DFT results

## CaPdAuAg (space group I-4m2), (100) surface, 6.3 Å film
DFT-HSE06 results
work function: 3.42 eV

## InTi2S(11-20) surface (space group R3m), 6.7-Å-thick slab
DFT-HSE06 results
work function: 4.05 eV

## Au4BaAs2, (100)-oriented film, ca. 12 Å thick, in the ordered crystal's own setting, outermost Au sites occupied by Cu
BEEF-vdW results
work function: 4.64 eV

## Cu2AgMg(100) surface (space group I4/mmm), 3.8-Å-thick slab
DFT (LDA) results
work function: 4.00 eV